Computed values

Crystal & Space group & Theory & Computed energy gap including spin-orbit interaction [eV] & experiment \\
\hline
osmium aluminum silicide Os₃AlSi₂ & P4/mmm & r2SCAN & 0.00 & - \\
intermetallic CoNi₅Pt₂ & I4/mmm & r2SCAN & 0.00 & - \\
intermetallic Hf₃Zr₂Sn₂ & C2/m & r2SCAN & 0.00 & - \\
intermetallic Co₂IrPt & R-3m & r2SCAN & 0.00 & - \\
ordered TiTa₂.₅Nb₂.₅ & C2/m & r2SCAN & 0.00 & - \\
Sc₆PtAs₂S₃ & C2/m & r2SCAN & 0.00 & - \\
C15 LuIr₂ & - & r2SCAN & 0.00 & band gap 0 eV (C15, a metal, no gap) \\
NiRh4IrGa2 & P4/mmm & r2SCAN & 0.00 & - \\
intermetallic Sc₄Rh₂Pt₃ & C2/m & r2SCAN & 0.00 & - \\
Nb3TeS & P21/m & r2SCAN & 0.00 & - \\
intermetallic NiPtSn₂ & P-3m1 & r2SCAN & 0.00 & - \\
Y6Ru5Pt & Immm & r2SCAN & 0.00 & - \\
Sr2Pd4InBi3 & P-4m2 & r2SCAN+rVV10 & 0.00 & - \\
rubidium uranium neptunium telluride Rb₂UNp₂Te₆ & C2/m & r2SCAN+rVV10 & 0.00 & - \\
SrPd2GeSb & P4/nmm & r2SCAN & 0.00 & - \\
potassium lithium protactinium sulfide K₂LiPa₃S₈ & Cm & r2SCAN+rVV10 & 0.00 & - \\